Computed values

[dielectric-dependent r2SCAN hybrid on r2SCAN geometries] silicon (Si) [Fd-3m], substitutional Sb on the Si site at the 90° Shockley partial dislocation, Burgers vector 1/6⟨112⟩, line along ⟨110⟩, glide plane (111), core structure: glide set, with the double-period reconstruction, one defect per 15.4 Å of line (remark: the same calculation in r2SCAN missed its lab check): defect–dislocation interaction energy at defect charge q = +1, with attraction counted as positive = 0.30 eV